We ran HSE06 on Al on In's site next to Mo on In's site in bixbyite In2O3 [Ia-3] (charge +2, spin 1/2, on the In site with 6 O at a mean 2.18 Å and the In site with 6 O at a mean 2.19 Å, about C1 symmetry, nucleus: Mo with 6 O at 1.81 to 2.24 Å, part of the defect and with the most spin) (remark: not checked against measurements) and found that its quadrupole coupling eQVzz/h of ⁹⁵Mo is -2.10 MHz and its field-gradient asymmetry η is 0.65.